Simulation summary

HSE06 hybrid DFT run on Al5InP2As4 in P3m1, at 1.5 GPa finished: volumetric change = -1.855 %